Relaxed structures from a DFT study of Cu(CH3C(O)CHC(CH2)O)(acac) adsorbed on Al/Cu-terminated θ-CuAl2(101)

They can include metastable forms and reference structures, such as a clean host or a free molecule. Learned potentials proposed many of the starting structures, and made any amorphous part.

A slab (Al64C10Cu33H13O4), relaxed in rev-vdW-DF2 with the first 40 atoms held:
124
Lattice="14.366 0 0 -5.9777 13.0633 0 0 0 25" pbc="T T F"
Al 4.841 0.175 6
Al 9.481 1.808 6
Al -0.245 3.441 6
Al 4.395 5.074 6
Al 9.035 6.707 6
Al -0.691 8.339 6
Al 3.949 9.972 6
Al 8.589 11.605 6
Cu 0.677 1.055 6.348
Cu 5.317 2.688 6.348
Cu 9.958 4.321 6.348
Cu 0.232 5.954 6.348
Cu 4.872 7.587 6.348
Cu 9.512 9.22 6.348
Cu -0.214 10.852 6.348
Cu 4.426 12.485 6.348
Al 12.49 0.901 6.696
Al 2.764 2.534 6.696
Al 7.404 4.167 6.696
Al -2.322 5.8 6.696
Al 2.318 7.433 6.696
Al 6.958 9.066 6.696
Al -2.768 10.699 6.696
Al 1.872 12.332 6.696
Al 7.045 1.556 7.896
Al 11.685 3.189 7.896
Al 1.959 4.822 7.896
Al 6.599 6.455 7.896
Al -3.127 8.088 7.896
Al 1.513 9.721 7.896
Al 6.153 11.353 7.896
Al -3.573 12.986 7.896
Cu 4.492 1.402 8.244
Cu 9.132 3.035 8.244
Cu -0.594 4.668 8.244
Cu 4.046 6.301 8.244
Cu 8.686 7.934 8.244
Cu -1.04 9.567 8.244
Cu 3.6 11.2 8.244
Cu 8.24 12.833 8.244
Al 10.038 0.644 8.597
Al 0.311 2.285 8.578
Al 4.953 3.898 8.595
Al 9.594 5.54 8.575
Al -0.099 7.181 8.592
Al 4.461 8.824 8.575
Al 9.139 10.448 8.589
Al -0.592 12.062 8.602
Al 12.474 0.893 9.725
Al 2.745 2.463 9.748
Al 6.934 9.005 9.692
Al 1.831 12.323 9.716
Al 7.397 4.106 9.76
Al -2.344 5.751 9.754
Al -2.791 10.649 9.759
Al 2.318 7.403 9.856
Cu 3.65 0.085 10.142
Cu 8.288 1.739 10.138
Cu -1.456 3.367 10.137
Cu 7.838 6.61 10.136
Cu -1.904 8.266 10.131
Cu 3.202 4.979 10.157
Cu 2.74 9.952 10.224
Cu 7.394 11.58 10.205
Al 5.727 1.534 10.502
Al 10.361 3.185 10.499
Al 0.649 4.72 10.513
Al 5.279 6.386 10.504
Al 9.931 8.034 10.509
Al 0.166 9.779 10.496
Al 4.846 11.399 10.513
Al -4.871 12.97 10.52
Al -0.179 7.075 11.476
Al 4.458 8.737 11.527
Al 9.151 10.375 11.572
Al 9.973 0.633 11.717
Al 0.215 2.191 11.664
Al 4.87 3.826 11.699
Al 9.529 5.49 11.67
Al -0.576 12.042 11.718
Cu 6.602 10.095 11.903
Cu 7.435 0.386 12.007
Cu 12.054 2.025 12.018
Cu 2.341 3.56 12.005
Cu 6.995 5.209 12.025
Cu -2.708 6.881 12.032
Cu 1.777 8.617 12.03
Cu -3.133 11.778 12.046
Al 2.856 1.217 12.328
Al 7.016 7.689 12.28
Al 7.428 2.845 12.357
Al 12.059 4.494 12.364
Al 2.426 6.036 12.361
Al -2.727 9.38 12.352
Al 2.387 11.25 12.398
Al 6.654 12.777 12.377
Cu 5.472 8.988 13.751
O 2.855 6.685 13.997
O 6.972 12.025 13.993
H 0.442 7.681 14.12
C 1.238 8.428 14.088
O 2.871 10.946 14.098
H 0.692 0.713 14.301
C 2.55 7.967 14.251
H 0.973 9.419 14.458
C 3.614 8.799 14.841
C 3.593 10.198 14.903
C 7.874 12.131 14.947
C 0.073 0.427 15.171
H 13.635 1.176 15.246
O 6.767 9.295 15.222
H 9.312 8.16 15.508
H 4.931 11.765 15.5
H 4.175 8.277 15.628
C 7.861 9.699 15.698
C 8.314 11.056 15.697
C 4.324 10.971 15.959
H 0.702 0.463 16.068
C 8.759 8.66 16.324
H 9.148 11.271 16.366
H 4.961 10.332 16.578
H 3.565 11.46 16.592
H 8.159 7.893 16.829
H 9.495 9.09 17.014

A slab (Al64C10Cu33H13O4), relaxed in rev-vdW-DF2 with the first 40 atoms held:
124
Lattice="14.366 0 0 -5.9777 13.0633 0 0 0 25" pbc="T T F"
Al 4.841 0.175 6
Al 9.481 1.808 6
Al -0.245 3.441 6
Al 4.395 5.074 6
Al 9.035 6.707 6
Al -0.691 8.339 6
Al 3.949 9.972 6
Al 8.589 11.605 6
Cu 0.677 1.055 6.348
Cu 5.317 2.688 6.348
Cu 9.958 4.321 6.348
Cu 0.232 5.954 6.348
Cu 4.872 7.587 6.348
Cu 9.512 9.22 6.348
Cu -0.214 10.852 6.348
Cu 4.426 12.485 6.348
Al 12.49 0.901 6.696
Al 2.764 2.534 6.696
Al 7.404 4.167 6.696
Al -2.322 5.8 6.696
Al 2.318 7.433 6.696
Al 6.958 9.066 6.696
Al -2.768 10.699 6.696
Al 1.872 12.332 6.696
Al 7.045 1.556 7.896
Al 11.685 3.189 7.896
Al 1.959 4.822 7.896
Al 6.599 6.455 7.896
Al -3.127 8.088 7.896
Al 1.513 9.721 7.896
Al 6.153 11.353 7.896
Al -3.573 12.986 7.896
Cu 4.492 1.402 8.244
Cu 9.132 3.035 8.244
Cu -0.594 4.668 8.244
Cu 4.046 6.301 8.244
Cu 8.686 7.934 8.244
Cu -1.04 9.567 8.244
Cu 3.6 11.2 8.244
Cu 8.24 12.833 8.244
Al 10.044 0.662 8.581
Al 0.308 2.266 8.609
Al 4.945 3.916 8.582
Al 9.609 5.553 8.575
Al -0.138 7.178 8.591
Al 4.495 8.818 8.588
Al 9.134 10.444 8.572
Al -0.636 12.074 8.582
Al 1.827 12.298 9.637
Al 2.755 2.5 9.749
Al 7.381 4.169 9.696
Al 2.314 7.369 9.739
Al -2.8 10.634 9.73
Al 12.476 0.855 9.771
Al -2.335 5.743 9.779
Al 6.942 9.016 9.756
Cu 7.843 6.637 10.131
Cu -1.904 8.249 10.141
Cu 7.385 11.525 10.144
Cu 3.631 0.128 10.195
Cu 8.277 1.788 10.173
Cu -1.452 3.354 10.158
Cu 3.223 4.977 10.181
Cu 2.741 9.932 10.213
Al 5.674 1.687 10.546
Al 10.369 3.196 10.514
Al 0.615 4.806 10.492
Al 5.288 6.359 10.529
Al 9.915 8.053 10.518
Al 0.2 9.687 10.524
Al 4.855 11.328 10.494
Al -4.909 12.983 10.531
Al 9.987 0.592 11.605
Al 4.467 8.712 11.588
Al -0.643 11.972 11.565
Al 0.247 2.204 11.714
Al 9.497 5.486 11.713
Al -0.226 7.12 11.668
Al 9.06 10.366 11.66
Cu 7.434 0.329 11.829
Cu 2.276 3.616 11.97
Al 4.902 3.845 12.038
Cu 7.001 5.279 11.992
Cu -2.747 6.877 12.049
Cu 1.909 8.475 11.973
Cu 6.549 10.141 12.034
Cu -3.219 11.747 11.961
Cu 12.074 1.982 12.051
Al 2.295 6.104 12.337
Al 6.991 7.754 12.349
Al -2.755 9.383 12.347
Al 2.92 1.275 12.407
Al 7.702 2.997 12.368
Al 12.065 4.488 12.367
Al 2.342 11.166 12.407
Al 6.558 12.657 12.352
Cu 0.511 12.353 13.712
O 3.817 1.187 13.993
O 3.065 10.99 14.05
O 7.766 2.52 14.097
C 4.834 3.318 14.232
C 4.858 1.913 14.352
H 3.842 3.764 14.359
H 5.654 3.871 14.696
H 5.088 9.404 14.717
C 5.989 1.168 14.911
C 7.318 1.576 14.897
O 0.139 10.912 14.957
C 3.115 10.156 15.059
H 9.185 0.563 15.179
H -0.786 8.307 15.234
C 0.623 9.875 15.5
C 4.5 9.851 15.538
H 5.69 0.409 15.645
C 2.011 9.567 15.652
C 8.354 0.958 15.787
H 5.008 10.795 15.795
C -0.379 8.904 16.07
H 7.941 0.154 16.409
H 8.774 1.742 16.438
H 2.233 8.781 16.374
H 4.508 9.182 16.406
H -1.222 9.449 16.517
H 0.062 8.213 16.799

A slab (Al64C10Cu33H13O4), relaxed in rev-vdW-DF2 with the first 40 atoms held:
124
Lattice="14.366 0 0 -5.9777 13.0633 0 0 0 25" pbc="T T F"
Al 4.841 0.175 6
Al 9.481 1.808 6
Al -0.245 3.441 6
Al 4.395 5.074 6
Al 9.035 6.707 6
Al -0.691 8.339 6
Al 3.949 9.972 6
Al 8.589 11.605 6
Cu 0.677 1.055 6.348
Cu 5.317 2.688 6.348
Cu 9.958 4.321 6.348
Cu 0.232 5.954 6.348
Cu 4.872 7.587 6.348
Cu 9.512 9.22 6.348
Cu -0.214 10.852 6.348
Cu 4.426 12.485 6.348
Al 12.49 0.901 6.696
Al 2.764 2.534 6.696
Al 7.404 4.167 6.696
Al -2.322 5.8 6.696
Al 2.318 7.433 6.696
Al 6.958 9.066 6.696
Al -2.768 10.699 6.696
Al 1.872 12.332 6.696
Al 7.045 1.556 7.896
Al 11.685 3.189 7.896
Al 1.959 4.822 7.896
Al 6.599 6.455 7.896
Al -3.127 8.088 7.896
Al 1.513 9.721 7.896
Al 6.153 11.353 7.896
Al -3.573 12.986 7.896
Cu 4.492 1.402 8.244
Cu 9.132 3.035 8.244
Cu -0.594 4.668 8.244
Cu 4.046 6.301 8.244
Cu 8.686 7.934 8.244
Cu -1.04 9.567 8.244
Cu 3.6 11.2 8.244
Cu 8.24 12.833 8.244
Al 10.016 0.654 8.582
Al 0.272 2.266 8.598
Al 4.942 3.919 8.588
Al 9.608 5.553 8.579
Al -0.147 7.166 8.605
Al 4.514 8.813 8.583
Al 9.139 10.452 8.579
Al -0.573 12.074 8.598
Al 2.723 2.471 9.671
Al 7.392 4.156 9.723
Al 2.3 7.415 9.708
Al -2.786 10.637 9.738
Al 12.457 0.85 9.757
Al -2.34 5.745 9.772
Al 6.949 9.036 9.762
Al 1.866 12.269 9.79
Cu 7.839 6.644 10.145
Cu 2.751 9.895 10.13
Cu 7.384 11.53 10.141
Cu 3.652 0.102 10.181
Cu 8.271 1.756 10.222
Cu -1.46 3.357 10.151
Cu 3.19 5.018 10.182
Cu -1.895 8.253 10.151
Al 5.767 1.505 10.474
Al 10.353 3.182 10.534
Al 0.633 4.774 10.54
Al 5.271 6.489 10.493
Al 9.922 8.063 10.522
Al 0.209 9.656 10.473
Al 4.835 11.304 10.517
Al -4.885 12.983 10.534
Al 10.039 0.582 11.569
Al 4.876 3.833 11.585
Al -0.642 11.943 11.63
Al 0.273 2.176 11.689
Al 9.528 5.498 11.681
Al -0.168 7.093 11.654
Al 4.405 8.772 11.711
Al 9.07 10.387 11.655
Cu 2.342 3.507 11.912
Cu 7.482 0.2 12.05
Cu 12.099 1.989 12.046
Cu 7 5.339 12.003
Cu -2.72 6.888 12.048
Cu 1.89 8.487 11.982
Cu 6.538 10.168 12.044
Cu -3.185 11.769 11.987
Al 7.473 2.986 12.316
Al 12.074 4.497 12.35
Al 2.567 6.187 12.315
Al -2.744 9.396 12.344
Al 6.577 12.669 12.349
Al 3.325 1.311 12.395
Al 6.986 7.803 12.354
Al 1.843 10.898 12.399
O 7.561 1.701 13.562
Cu 5.849 4.274 13.846
O 4.358 1.261 13.876
O 3.101 5.814 13.992
H 2.705 3.188 14.73
C 4.599 2.179 14.794
H 0.965 7.301 14.794
C 7.093 1.69 14.858
C 5.895 2.521 15.173
H 0.742 5.585 15.162
O 5.754 5.7 15.195
C 2.776 6.245 15.19
C 1.319 6.481 15.444
H 8.616 0.384 15.527
C 3.402 2.772 15.477
C 7.728 0.961 15.785
H 2.867 1.962 16.001
H 5.966 3.086 16.108
C 5.135 6.332 16.091
H 3.675 3.554 16.196
C 3.716 6.498 16.171
H 1.113 6.737 16.49
H 6.417 7.904 16.738
H 7.358 0.924 16.808
H 3.334 6.922 17.099
C 5.981 6.983 17.161
H 6.816 6.324 17.431
H 5.404 7.256 18.053

A slab (Al64C10Cu33H13O4), relaxed in rev-vdW-DF2 with the first 40 atoms held:
124
Lattice="14.366 0 0 -5.9777 13.0633 0 0 0 25" pbc="T T F"
Al 4.841 0.175 6
Al 9.481 1.808 6
Al -0.245 3.441 6
Al 4.395 5.074 6
Al 9.035 6.707 6
Al -0.691 8.339 6
Al 3.949 9.972 6
Al 8.589 11.605 6
Cu 0.677 1.055 6.348
Cu 5.317 2.688 6.348
Cu 9.958 4.321 6.348
Cu 0.232 5.954 6.348
Cu 4.872 7.587 6.348
Cu 9.512 9.22 6.348
Cu -0.214 10.852 6.348
Cu 4.426 12.485 6.348
Al 12.49 0.901 6.696
Al 2.764 2.534 6.696
Al 7.404 4.167 6.696
Al -2.322 5.8 6.696
Al 2.318 7.433 6.696
Al 6.958 9.066 6.696
Al -2.768 10.699 6.696
Al 1.872 12.332 6.696
Al 7.045 1.556 7.896
Al 11.685 3.189 7.896
Al 1.959 4.822 7.896
Al 6.599 6.455 7.896
Al -3.127 8.088 7.896
Al 1.513 9.721 7.896
Al 6.153 11.353 7.896
Al -3.573 12.986 7.896
Cu 4.492 1.402 8.244
Cu 9.132 3.035 8.244
Cu -0.594 4.668 8.244
Cu 4.046 6.301 8.244
Cu 8.686 7.934 8.244
Cu -1.04 9.567 8.244
Cu 3.6 11.2 8.244
Cu 8.24 12.833 8.244
Al 9.992 0.646 8.61
Al 0.309 2.288 8.575
Al 4.956 3.908 8.607
Al 9.602 5.555 8.589
Al -0.143 7.173 8.593
Al 4.492 8.789 8.576
Al 9.12 10.459 8.584
Al -0.561 12.084 8.594
Al 2.744 2.496 9.749
Al 7.405 4.143 9.726
Al 6.951 9.023 9.728
Al -2.795 10.656 9.742
Al 12.462 0.868 9.754
Al -2.335 5.76 9.773
Al 2.279 7.362 9.788
Al 1.836 12.208 9.851
Cu -1.455 3.377 10.137
Cu 3.188 4.989 10.148
Cu 7.828 6.652 10.137
Cu 2.705 9.809 10.051
Cu 3.646 0.099 10.159
Cu -1.891 8.275 10.155
Cu 8.281 1.741 10.272
Al 4.959 11.272 10.333
Cu 7.404 11.6 10.268
Al 10.362 3.184 10.527
Al 0.636 4.831 10.516
Al 5.258 6.438 10.486
Al 9.933 8.018 10.509
Al -4.91 13.036 10.476
Al 5.8 1.384 10.624
Al 0.148 9.791 10.551
Al 10.159 0.553 11.548
Al 4.89 3.81 11.619
Al 4.385 8.746 11.642
Al 9.062 10.33 11.596
Al 0.236 2.286 11.667
Al 9.482 5.483 11.699
Al -0.2 7.155 11.668
Al -0.858 12.03 11.852
Cu 12.122 1.985 12.023
Cu 2.35 3.637 12.042
Cu 6.939 5.297 11.972
Cu -2.728 6.88 12.049
Cu 6.535 10.069 11.966
Cu 3.296 11.194 12.048
Cu -3.318 11.788 11.995
Cu 7.717 0.134 12.107
Cu 1.891 8.557 12.088
Al 2.764 1.25 12.303
Al 7.432 2.982 12.349
Al -2.79 9.405 12.338
Al 12.04 4.482 12.364
Al 2.351 6.139 12.367
Al 6.924 7.724 12.366
Al 6.967 12.816 12.628
Al 1.106 10.698 12.942
O -0.247 11.778 13.759
O 5.893 11.787 13.778
O 8.333 12.861 13.883
O 7.616 2.573 14.08
C 7.493 0.212 14.438
H 10.196 2.081 14.358
C 0.074 13.011 14.356
C 8.151 1.428 14.494
H 4.03 0.406 14.779
C 5.067 0.732 14.828
H 2.098 12.428 14.817
H 5.076 9.491 14.968
C 6.168 11.307 14.958
C 9.534 1.541 15.056
C 8.41 12.313 15.052
H -3.867 12.012 15.187
H 9.973 0.561 15.287
H 5.301 1.693 15.281
H 4.126 10.898 15.446
C 5.116 10.429 15.551
C 7.378 11.549 15.613
H 1.566 0.523 15.788
C -4.661 12.515 15.768
H 9.487 2.141 15.981
H 5.315 10.189 16.602
H 7.531 11.114 16.599
H -4.676 12.112 16.787

A slab (Al64C10Cu33H13O4), relaxed in rev-vdW-DF2 with the first 40 atoms held:
124
Lattice="14.366 0 0 -5.9777 13.0633 0 0 0 25" pbc="T T F"
Al 4.841 0.175 6
Al 9.481 1.808 6
Al -0.245 3.441 6
Al 4.395 5.074 6
Al 9.035 6.707 6
Al -0.691 8.339 6
Al 3.949 9.972 6
Al 8.589 11.605 6
Cu 0.677 1.055 6.348
Cu 5.317 2.688 6.348
Cu 9.958 4.321 6.348
Cu 0.232 5.954 6.348
Cu 4.872 7.587 6.348
Cu 9.512 9.22 6.348
Cu -0.214 10.852 6.348
Cu 4.426 12.485 6.348
Al 12.49 0.901 6.696
Al 2.764 2.534 6.696
Al 7.404 4.167 6.696
Al -2.322 5.8 6.696
Al 2.318 7.433 6.696
Al 6.958 9.066 6.696
Al -2.768 10.699 6.696
Al 1.872 12.332 6.696
Al 7.045 1.556 7.896
Al 11.685 3.189 7.896
Al 1.959 4.822 7.896
Al 6.599 6.455 7.896
Al -3.127 8.088 7.896
Al 1.513 9.721 7.896
Al 6.153 11.353 7.896
Al -3.573 12.986 7.896
Cu 4.492 1.402 8.244
Cu 9.132 3.035 8.244
Cu -0.594 4.668 8.244
Cu 4.046 6.301 8.244
Cu 8.686 7.934 8.244
Cu -1.04 9.567 8.244
Cu 3.6 11.2 8.244
Cu 8.24 12.833 8.244
Al 10.024 0.649 8.578
Al 0.301 2.28 8.609
Al 4.966 3.92 8.577
Al 9.593 5.54 8.604
Al -0.139 7.183 8.578
Al 4.505 8.812 8.578
Al 9.121 10.442 8.582
Al -0.61 12.086 8.594
Al 12.457 0.838 9.712
Al 2.303 7.408 9.733
Al -2.788 10.623 9.717
Al 2.772 2.501 9.763
Al 7.386 4.115 9.763
Al -2.344 5.75 9.781
Al 6.935 8.993 9.759
Al 1.835 12.275 9.757
Cu 8.269 1.723 10.132
Cu 3.207 5.008 10.133
Cu 7.841 6.613 10.147
Cu -1.892 8.25 10.14
Cu 7.374 11.512 10.145
Cu 3.612 0.145 10.248
Cu -1.467 3.431 10.225
Cu 2.742 9.895 10.152
Al 5.722 1.549 10.522
Al 10.372 3.18 10.512
Al 0.659 4.875 10.475
Al 5.298 6.42 10.507
Al 9.946 7.993 10.505
Al 0.186 9.692 10.511
Al 4.843 11.267 10.509
Al -4.905 12.932 10.53
Al 0.33 2.299 11.461
Al 9.955 0.544 11.572
Al 9.062 10.318 11.614
Al -0.645 12.012 11.623
Al 4.907 3.868 11.661
Al 9.581 5.454 11.689
Al -0.2 7.155 11.677
Al 4.425 8.713 11.661
Cu 12.065 1.897 11.934
Cu -3.184 11.683 11.939
Cu 7.441 0.352 12.034
Cu 2.401 3.618 11.999
Cu 7.019 5.242 12.046
Cu -2.701 6.83 12.036
Cu 1.9 8.53 12.039
Cu 6.54 10.085 12.03
Al 7.465 2.86 12.34
Al 2.391 6.163 12.298
Al 6.503 12.558 12.325
Al 6.995 7.726 12.355
Al -2.765 9.327 12.354
Al 1.865 11.026 12.354
Al 2.723 1.258 12.674
Al -1.759 4.677 12.741
Cu -0.509 1.176 13.516
O 11.649 3.493 13.784
O -0.321 4.732 13.801
O 4.123 1.246 13.888
O 1.527 0.559 14.024
H 10.558 1.329 14.748
C 12.186 2.729 14.731
C 0.108 3.809 14.681
H 6.32 0.251 14.978
C 4.233 0.631 15.016
H 2.012 4.718 15.005
C -0.823 2.733 15.059
H 8.879 11.36 15.058
C -4.1 12.96 15.1
C 1.353 3.879 15.223
C 11.191 1.88 15.462
C -2.801 12.975 15.603
C 5.577 0.703 15.661
C -5.182 12.166 15.75
H 5.87 1.758 15.776
H -0.545 2.161 15.949
H 1.688 3.128 15.938
H 8.291 12.791 15.91
H 10.527 2.542 16.042
H 11.674 1.17 16.146
H -2.603 12.423 16.52
H 5.607 0.197 16.632
H -4.862 11.724 16.701

A slab (Al64C10Cu33H13O4), relaxed in rev-vdW-DF2 with the first 40 atoms held:
124
Lattice="14.366 0 0 -5.9777 13.0633 0 0 0 25" pbc="T T F"
Al 4.841 0.175 6
Al 9.481 1.808 6
Al -0.245 3.441 6
Al 4.395 5.074 6
Al 9.035 6.707 6
Al -0.691 8.339 6
Al 3.949 9.972 6
Al 8.589 11.605 6
Cu 0.677 1.055 6.348
Cu 5.317 2.688 6.348
Cu 9.958 4.321 6.348
Cu 0.232 5.954 6.348
Cu 4.872 7.587 6.348
Cu 9.512 9.22 6.348
Cu -0.214 10.852 6.348
Cu 4.426 12.485 6.348
Al 12.49 0.901 6.696
Al 2.764 2.534 6.696
Al 7.404 4.167 6.696
Al -2.322 5.8 6.696
Al 2.318 7.433 6.696
Al 6.958 9.066 6.696
Al -2.768 10.699 6.696
Al 1.872 12.332 6.696
Al 7.045 1.556 7.896
Al 11.685 3.189 7.896
Al 1.959 4.822 7.896
Al 6.599 6.455 7.896
Al -3.127 8.088 7.896
Al 1.513 9.721 7.896
Al 6.153 11.353 7.896
Al -3.573 12.986 7.896
Cu 4.492 1.402 8.244
Cu 9.132 3.035 8.244
Cu -0.594 4.668 8.244
Cu 4.046 6.301 8.244
Cu 8.686 7.934 8.244
Cu -1.04 9.567 8.244
Cu 3.6 11.2 8.244
Cu 8.24 12.833 8.244
Al 10.027 0.651 8.575
Al 0.337 2.291 8.57
Al 4.951 3.919 8.587
Al 9.59 5.534 8.603
Al -0.161 7.185 8.572
Al 4.507 8.821 8.57
Al 9.115 10.437 8.58
Al -0.611 12.081 8.599
Al 12.467 0.83 9.689
Al 7.388 4.121 9.748
Al 2.285 7.449 9.667
Al -2.793 10.612 9.707
Al -2.347 5.762 9.769
Al 6.929 8.978 9.757
Al 1.841 12.284 9.753
Al 2.788 2.518 9.866
Cu 8.28 1.725 10.126
Cu 7.841 6.608 10.145
Cu -1.897 8.255 10.142
Cu 7.361 11.488 10.136
Cu 3.611 0.132 10.241
Cu -1.468 3.448 10.226
Cu 3.197 4.999 10.163
Cu 2.742 9.907 10.152
Al 5.739 1.546 10.505
Al 10.382 3.169 10.529
Al 0.667 4.932 10.466
Al 5.3 6.431 10.498
Al 9.946 7.983 10.501
Al 0.181 9.71 10.501
Al 4.835 11.269 10.501
Al -4.917 12.869 10.537
Al 0.398 2.313 11.289
Al 9.957 0.554 11.599
Al 4.944 3.872 11.627
Al 9.044 10.292 11.616
Al -0.637 12.018 11.622
Al 9.583 5.446 11.69
Al -0.184 7.184 11.678
Al 4.412 8.711 11.668
Cu 12.105 1.864 11.903
Cu -3.171 11.631 11.927
Cu 7.446 0.369 12.029
Cu 7.025 5.246 12.044
Cu -2.704 6.828 12.034
Cu 1.872 8.589 12.043
Cu 6.52 10.066 12.026
Cu 2.392 3.683 12.184
Al 2.577 6.313 12.176
Al 7.522 2.877 12.322
Al 6.449 12.518 12.338
Al 7.003 7.721 12.359
Al -2.78 9.294 12.374
Al 1.877 11.056 12.36
Al 2.939 1.233 12.505
Al -1.778 4.669 12.657
Cu -0.284 1.052 13.22
O -0.231 4.836 13.633
O 1.75 0.505 13.832
O 4.285 1.363 13.77
O 11.885 3.486 13.915
C 0.414 3.844 14.202
C 1.835 3.896 14.275
H 2.239 4.893 14.477
C -0.357 2.735 14.735
C 12.6 2.741 14.722
H 2.31 3.115 14.878
H 6.488 0.612 15.02
C 4.382 0.847 14.951
H -5.053 11.238 14.973
C -3.891 13.005 14.975
H 11.051 1.313 15.09
C 3.345 0.106 15.546
H 0.128 2.137 15.51
C 5.688 1.06 15.639
C -4.936 12.144 15.597
H 8.449 12.647 15.589
C 11.799 1.889 15.657
H 5.908 2.138 15.688
H 12.428 1.203 16.238
H 11.249 2.547 16.349
H -2.444 12.701 16.511
H 5.71 0.627 16.645
H -4.675 11.844 16.618
